Calculated properties

Compound  Symmetry  Theory  Bulk modulus [GPa]
KSrAuTe  P4/mmm  r2SCAN+rVV10  26